Calculations on Li2CuSb in F-43m with AFQMC on cohesion (against r2SCAN+rVV10) yield a cohesive energy correction ΔE_coh from AFQMC of -0.04 eV atom⁻¹.
Calculations on BaSrO2 in R-3m with AFQMC on cohesion (against r2SCAN) yield a cohesive energy correction ΔE_coh from AFQMC of -0.10 eV atom⁻¹.
Calculations on KBa4B3N6 in Im-3m with AFQMC on cohesion (against r2SCAN) yield a cohesive energy correction ΔE_coh from AFQMC of -0.08 eV atom⁻¹.
With AFQMC on cohesion (against r2SCAN+rVV10), we obtain for KInO2 in R-3m, #166 a cohesive energy correction ΔE_coh from AFQMC of -0.10 eV atom⁻¹.
Calculations on Rb3SeF in Pm-3m, #221 with AFQMC on cohesion (against r2SCAN+rVV10) yield a cohesive energy correction ΔE_coh from AFQMC of -0.08 eV atom⁻¹.
Calculations on ordered Mg0.5Cd0.5Se in P-4m2, #115 with AFQMC on cohesion (against r2SCAN+rVV10) yield a cohesive energy correction ΔE_coh from AFQMC of -0.14 eV atom⁻¹.
Calculations on chalcopyrite MgSnAs2 with AFQMC on cohesion (against r2SCAN) yield a cohesive energy correction ΔE_coh from AFQMC of 0.04 eV atom⁻¹.
Calculations on double perovskite Ba2MgTeO6 with AFQMC on cohesion (against r2SCAN) yield a cohesive energy correction ΔE_coh from AFQMC of -0.02 eV atom⁻¹.
With AFQMC on cohesion (against r2SCAN), we obtain for tetragonal KN3 a cohesive energy correction ΔE_coh from AFQMC of -0.05 eV atom⁻¹.
Calculations on SiSb in P-6m2, #187 with AFQMC on cohesion (against r2SCAN) yield a cohesive energy correction ΔE_coh from AFQMC of 0.15 eV atom⁻¹.
Calculations on LiBeAs in P4/nmm with AFQMC on cohesion (against r2SCAN+rVV10) yield a cohesive energy correction ΔE_coh from AFQMC of -0.14 eV atom⁻¹.
Calculations on ScAlCO in R-3m, #166 with AFQMC on cohesion (against r2SCAN+rVV10) yield a cohesive energy correction ΔE_coh from AFQMC of -0.23 eV atom⁻¹.
Calculations on InAlTe3 in Cm with AFQMC on cohesion (against r2SCAN+rVV10) yield a cohesive energy correction ΔE_coh from AFQMC of -0.08 eV atom⁻¹.
Calculations on GaSiO3 in P-31m with AFQMC on cohesion (against r2SCAN) yield a cohesive energy correction ΔE_coh from AFQMC of 0.02 eV atom⁻¹.
Calculations on Ca2SF2 in P-3m1, #164 with AFQMC on cohesion (against r2SCAN) yield a cohesive energy correction ΔE_coh from AFQMC of -0.13 eV atom⁻¹.
With AFQMC on cohesion (against r2SCAN), we obtain for AgAuO2 in P21/c, #14 a cohesive energy correction ΔE_coh from AFQMC of -0.13 eV atom⁻¹.
Calculations on Li4CdO3 in R-3m, #166 with AFQMC on cohesion (against r2SCAN) yield a cohesive energy correction ΔE_coh from AFQMC of -0.02 eV atom⁻¹.
With AFQMC on cohesion (against r2SCAN), we obtain for BaAgP in P63/mmc, #194 a cohesive energy correction ΔE_coh from AFQMC of -0.13 eV atom⁻¹.
With AFQMC on cohesion (against r2SCAN), we obtain for scheelite-type CaSeO4 a cohesive energy correction ΔE_coh from AFQMC of -0.03 eV atom⁻¹.
With AFQMC on cohesion (against r2SCAN), we obtain for KCl a cohesive energy correction ΔE_coh from AFQMC of 0.07 eV atom⁻¹.
Calculations on Na2CuAs in Cmcm, #63 with AFQMC on cohesion (against r2SCAN+rVV10) yield a cohesive energy correction ΔE_coh from AFQMC of -0.14 eV atom⁻¹.
Calculations on RbSrBr3 in Imma, #74 with AFQMC on cohesion (against r2SCAN+rVV10) yield a cohesive energy correction ΔE_coh from AFQMC of -0.05 eV atom⁻¹.
With AFQMC on cohesion (against r2SCAN), we obtain for RbYO2 in R-3m, #166 a cohesive energy correction ΔE_coh from AFQMC of 0.08 eV atom⁻¹.
With AFQMC on cohesion (against r2SCAN+rVV10), we obtain for Cd3BeS4 in I-42m, #121 a cohesive energy correction ΔE_coh from AFQMC of -0.12 eV atom⁻¹.